DFT results

- monoclinic HfO2 with a fluorinated (001) face carrying bridging fluorine at an areal density of 7.6 nm⁻², surface Hf atom (bonded to 4 O and 2 F, and to Cl of the adsorbate; 1.0 Å below the adsorbate-free surface's top heavy atom) beside intact adsorbed ZrCl4, coverage 0.95 per nm²: PBEsol ΔSCF on r2SCAN+rVV10 geometries (remark: its lab check passed, but had no case like this; one of several forms of this termination; the surface is metastable, as it has a lower form; its calibration, in a metal, may not carry over; less sure for a transition metal in a compound) Hf 4f7/2 core-level binding energy (CLBE, from the surface's pre-adsorption vacuum level, aligned to one measured peak) 22.20 eV